Simulation summary

| crystal | case | method | remark | result |
|---|---|---|---|---|
| free pair of neutral gallium and tellurium atoms | state: lowest found, energy reference: free atoms | scalar-relativistic r2SCAN | not checked against measurements | energy relative to the separated atoms at R = 0.3 Å 9725.5 eV; energy relative to the separated atoms at R = 0.35 Å 6551.6 eV; energy relative to the separated atoms at R = 0.45 Å 3266.4 eV; energy relative to the separated atoms at R = 0.5 Å 2334.5 eV; energy relative to the separated atoms at R = 0.6 Å 1290.8 eV; energy relative to the separated atoms at R = 0.7 Å 768.4 eV |
| amorphous SiO2 with 4.1 OH per nm² | reaction Mo(cht)(CO)3 → Mo(cht)(CO)2* + CO (Mo(cht)(CO)3 = tricarbonyl(cycloheptatriene)molybdenum) at a full inhibitor layer of (dimethylamino)trimethylsilane (bound by SiMe3(NMe2) + H* → SiC3H9* + C2H7N; 2.8 per nm²), 1.45 nm² cell, gas at 10 Pa | transition-state theory on ωB97M-V//r2SCAN+rVV10 | not checked against measurements; a spectator ligand has slipped on or left its metal; from a constrained structure, not a true saddle; one patch of a glass that a learned potential made; the slab has a lower form; with estimated vibrations | log10 of the first-order rate constant for reaction of the adsorbed species, in s⁻¹, at 250 °C -13.8 |
| amorphous indium-gallium oxide (1:5 In:Ga) | O atom (bonded to 3 Ga; 3.36 Å from the defect) at an O vacancy (charge 0; the missing O was bonded to 3 Ga; nearest metals Ga at 1.4 Å, Ga at 1.5 Å, Ga at 2.3 Å, Ga at 2.7 Å and Ga at 3.4 Å) | HSE06 on r2SCAN geometries | such values missed their lab check; a learned potential made the glass; includes a lasting rearrangement of the glass; the sign means little, as η is near 1 | ¹⁷O NMR quadrupolar coupling parameter C_Q 5.45 MHz |
| gas-phase reaction InCl2(OEt) → InCl(OEt) + Cl | - | a collision-limit estimate on CCSD(T)//PBE0-D3(BJ) | not checked against measurements | upper-bound log10 k(p→∞) at 200 °C, with k in s⁻¹ -22.7; upper-bound log10 k(p→∞) at 300 °C, with k in s⁻¹ -15.8; upper-bound log10 k(p→∞) at 400 °C, with k in s⁻¹ -10.9 |
| the reaction Mo((CH3)3CN)(NH)* → Mo((CH3)3CN)N* + H* on Mo/N-terminated β-Mo2N(001) | - | rev-vdW-DF2 | this method missed its lab check; the program warned about an electronic state | forward activation barrier from the adsorbed reactant 1.46 eV |
| vapor-phase elimination of atomic F from CF₃SF₅ to give SF₄CF₃ | parent molecule: trifluoromethylsulfur pentafluoride | r2SCAN-D4//ωB97X-D3(BJ) | not checked against measurements | BDE at 0 K 4.18 eV |
| gas-phase dissociative ionization e⁻ + TiF2(NMe2) → TiF(NMe2)⁺ + F + 2 e⁻ | - | ωB97M-V//ωB97X-D3(BJ) | not checked against measurements | Eth (thermochemical, 0 K) 13.03 eV |
| fluorinated wurtzite ZnO(10-10), with 11.9 F per nm² | band of the antisymmetric Zn-F stretch of F bonded to two Zn (mixed with the antisymmetric Zn-O stretch of O bonded to four Zn; the lower in wavenumber of 2 such; 4 modes per cell), slab model with a cell area of 1.3 nm² | rev-vdW-DF2 | not checked against measurements; less sure, as it couples to atoms that were held | IR intensity per cell with the field normal to the surface 0.2 km/mol |
| Si₃₀C₁₀O₅₅H₃₀ model of organosilicate glass (SiCOH) with a methyl-to-silicon ratio of 1:3 | one CH4 molecule, lowest-energy interstitial site of one cell, centre 2.52 Å from the nearest pristine host atom, shortest nonbonded contact H···H 2.38 Å | PBE0-D3(BJ) on r2SCAN+rVV10 geometries | not checked against measurements; the glass is a bond-switching model | solution energy (relative to the free gas, negative if bound) -0.29 eV |
| the reaction TaNF2* → TaNF* + F* on N-terminated ε-TaN(10-11) | - | harmonic transition-state theory on optB88-vdW//rev-vdW-DF2 | the same calculation in rev-vdW-DF2 missed its lab check on barriers | log10(k1/s⁻¹), forward step, T = 200 °C 5.5; log10(k1/s⁻¹), forward step, T = 300 °C 6.8; log10(k1/s⁻¹), forward step, T = 400 °C 7.7; log10 of the reverse rate coefficient in s⁻¹ per surface site at 300 °C, for unit coverages of the reacting species 5.3 |
| free pair of neutral indium and antimony atoms | head-on approach along the lowest potential curve found, at the stated c.m. energy | scalar-relativistic PBE0 | not checked against measurements | distance of closest approach at 1 eV 2.127 Å; distance of closest approach at 3 eV 1.988 Å; distance of closest approach at 10 eV 1.762 Å; distance of closest approach at 30 eV 1.514 Å; distance of closest approach at 100 eV 1.234 Å; distance of closest approach at 300 eV 0.991 Å |
| Ga₂O₃ with an amorphous structure | O atom (bonded to 2 Ga at 1.77 to 1.78 Å), defect-free quenched configuration #4 | r2SCAN with semicore states | such values missed their lab check; a learned potential made the glass | ¹⁷O NMR quadrupolar coupling parameter C_Q -5.45 MHz |